First-principles data

| crystal | symmetry | system | functional | remark | result |
|---|---|---|---|---|---|
| amorphous In-Ga oxide (In:Ga = 1:1) | - | O atom (neighbours Ga at 1.87 Å (which has 5 O), In at 2.09 Å (6 O), In at 2.19 Å (4 O), In at 2.40 Å (6 O); 3.54 Å from the defect) at an O vacancy (charge +1; the missing O was bonded to 2 In and 1 Ga; nearest metals In at 2.0 Å, In at 3.0 Å, Ga at 3.1 Å, Ga at 3.2 Å and Ga at 3.3 Å) | HSE06 on r²SCAN geometries | a learned potential made the glass; this form is never the stable one in HSE06 | Ns↑ − Ns↓ in the atom's PAW sphere 0.009 electrons; np↑ − np↓ within the atomic PAW sphere 0.059 electrons |
| H at the asymmetric 52.2° grain boundary (3 -4 0)/(2 -11 10) (Σ75) in CsCl-type RuAl | - | lowest arrangement found, 3.0 solute atoms per nm² | PBEsol + Landauer transport | the same calculation in r2SCAN missed its lab check on pure metals' clean boundaries; a lower structure may exist | added area-specific resistance vs. the undoped boundary 0.091 fΩ m²; Sharvin-corrected specific resistance 1.37 fΩ m²; mean reflection coefficient for electrons arriving from the (3 -4 0) grain 65.1 %; mean reflection coefficient for electrons arriving from the (2 -11 10) grain 65.2 %; Landauer conductance per unit cross-sectional area 0.4754 ×10¹⁵ S/m² |
| titanium disilicide | Cmcm | off-center substitutional H at the Si site, 4c Si position, closest atom Si at 2.38 Å | PBEsol + defect scattering theory | not checked against measurements | isotropic average of the dilute-limit defect resistivity per at.% 25.5 μΩ cm per at.% |
| cubic boron nitride | - | substitutional sodium impurity at the boron site, q = -2, defect density 1×10²⁰ cm⁻³, without phonon-carrier scattering | HSE06 (partly with r²SCAN force constants) + T-matrix and Boltzmann transport | the same calculation in r2SCAN missed its lab check on dopants that give free carriers | lattice thermal conductivity κL at 300 K in the mass-only approximation for defect scattering 667 W/m-K |
| the gas-phase dissociation ReO2⁺ → ReO + O⁺ | - | - | ωB97M-V//ωB97X-D3(BJ) | not checked against measurements; a ground state's spin is unsure; lacks the spin-orbit correction | E_diss at 0 K 11.03 eV |
| Ti-doped t-Hf0.5Zr0.5O2 (P42/nmc, 12.5% Ti on cation sites) | - | polar-phase (001) in-plane lattice, ε∥ = 0%, this phase in its lowest-energy epitaxial orientation, single quasirandom Hf14Zr14Ti4O64 supercell | r²SCAN+rVV10 | not checked against measurements; the tetragonal cell is distorted, and is tetragonal only on average | mean high-frequency relative permittivity 5.04 |
| polar-oriented Al0.25Ga0.75N with SiO2 overlayers | - | N atom (bonded to 1 H at 1.02 Å and 3 Ga at 1.93 Å; 0.9 Å into the Al0.25Ga0.75N from the interface at the N face (000-1) of Al0.25Ga0.75N) in a stack | HSE | one small model of the interface | net charge on N from ground-state IAO population analysis -0.82 e |
| α-In2Se3 monolayer | - | at -1% biaxial strain, in a form with sixfold metals and the middle anion centred (AbCaB), on the polar form's lattice | GGA-PBEsol | not checked against measurements | total energy minus that of the polar structure 33.99 meV per 5-atom cell |
| TaNiB | Cmcm | r2SCAN structure, axes c < a < b | r²SCAN + spin-orbit coupling | - | G/A (ballistic) across (111) 0.501 ×10¹⁵ S/m² |
| clean (110) surface of InP | - | reaction Zn(CH3)2(g) → ZnCH3* + CH3* (dissociative adsorption; ZnCH3 goes to the P atom and CH3 to the In atom) at two bonded surface atoms (bare In and bare P), 1.47 nm² surface cell | r²SCAN+rVV10 | - | TS distance between the Zn and P atoms that become bonded 2.28 Å; TS distance between the C and In atoms that become bonded 2.24 Å; R(Zn-C) in the transition-state geometry, bond broken 2.56 Å; lower bound on the magnitude of the imaginary frequency at the transition state 52 1/cm |
| gas-phase reaction SiMe3(NEt2) → SiMe3 + NEt2 | - | - | a collision-limit estimate on CCSD(T)//PBE0-D3(BJ) | not checked against measurements | upper limit of log10 k∞ (k∞ in s⁻¹) at 200 °C -24.0; upper limit of log10 k∞ (k∞ in s⁻¹) at 300 °C -16.4; upper limit of log10 k∞ (k∞ in s⁻¹) at 400 °C -11.0 |
| amorphous In-Ga-Zn oxide (In:Ga:Zn = 2:2:1) | - | O atom (bonded to 2 Ga and 1 Zn; 2.99 Å from the defect) at interstitial H (charge -1; as H on metal; nearest metals In at 1.8 Å, Ga at 1.9 Å, Zn at 3.3 Å, In at 3.4 Å and In at 3.4 Å) | r²SCAN | not checked against measurements; a learned potential made the glass; usually not the lowest form at this charge; includes a lasting rearrangement of the glass; without the cell's charged background, about 0.2 eV higher per unit of positive charge; with the core hole its sign may differ | O 1s binding energy shift in the initial-state approximation, relative to the O mean in the pristine film -0.15 eV; initial-state O 1s core-level binding energy shift relative to the same atom in the defect-free structure -0.01 eV |